ScPdIn5 [P4/mmm], neutral Sc vacancy, 28-atom cell, from the pure elements by HSE06 (remark: doubtful: it includes the strain energy of another functional's geometry) => energy of formation 1.13 eV
CdTiTeO6 [P312], neutral O vacancy, 27-atom cell, from the pure elements by r²SCAN+rVV10 => energy of formation 2.90 eV
Cd6SSe2Te3 [P-4m2], neutral native S interstitial, 24-atom cell, from the pure elements by r2SCAN => energy of formation 1.06 eV
Cu3SbTe4 [I-42m], neutral Cu-on-Sb antisite, 40-atom cell, from the pure elements by HSE06 (remark: doubtful: it includes the strain energy of another functional's geometry) => energy of formation 1.05 eV
Zr2Sn [Pnma], neutral Sn-on-Zr antisite (site 2 of 2), 24-atom cell, Zr-rich by WC (remark: doubtful: it includes the strain energy of another functional's geometry) => energy of formation 2.07 eV
PtCu3 [C2/m], neutral Cu vacancy (site 3 of 3), 32-atom cell, Cu-rich by PBEsol => energy of formation 1.50 eV
ordered NiTe0.5Se1.5, neutral Te vacancy in a sheet, 36-atom cell, from the pure elements by r2SCAN => energy of formation 0.39 eV
Rb2Po3 [Cc], neutral Rb vacancy (site 1 of 2), 30-atom cell, Rb-rich by LDA (remark: doubtful: it includes the strain energy of another functional's geometry) => energy of formation 2.59 eV